{"compound": "bare Au(111) surface", "system": "reaction TiCl4 → TiCl3* + Cl* (dissociative adsorption), surface cell area 1.16 nm²", "method": "r2SCAN+rVV10", "Ti-Cl distance at the transition state (a bond that the reaction breaks) [Å]": 3.25, "lower bound on the transition state's imaginary frequency [cm-1]": 81}